Calculated properties

| Compound | Theory | Remark | E_F − E_v at the interface [eV] |
|---|---|---|---|
| Co3Ir deposited on amorphous Al2O3 | r2SCAN with HSE06 band edges | a learned potential made the glass; doubtful | 3.61 |